rhombohedral BiSbSe2Te (space group No. 160), atomically thin sheet, number of layers: 3; optB86b-vdW; E_vac − E_CBM 4.9 eV
monoclinic AlInO3 (space group No. 12); GGA-PBE (remark: without LO-TO splitting); highest-frequency Γ mode without LO–TO splitting 760 1/cm